Task: estimate the PBEsol result for BaYLiTe₃ [P2₁/m, monoclinic] (remark: doubtful).
Answer: hole effective mass (harmonic mean over directions) 0.586 mₑ

Q: What does PBEsol give for BP [P4₂/mnm, tetragonal] (remark: doubtful: the gap is so narrow that the bands may be inverted)?
A: The hole effective mass (harmonic mean over directions) is 0.382 mₑ.